First-principles data

When a Si vacancy with 3 N in place of 3 C beside it near the interface of SiO2 on the polar faces of 4H-SiC (3.2 Å from the SiO2/4H-SiC(0001) Si-face interface (interface 1), on the 4H-SiC side) is calculated with TASK (remark: one site in one model; shallow levels aren't counted), the stable charge with the Fermi level at the VBM of 4H-SiC is 0.00 e and the stable charge with the Fermi level at the CBM of 4H-SiC is -1 e.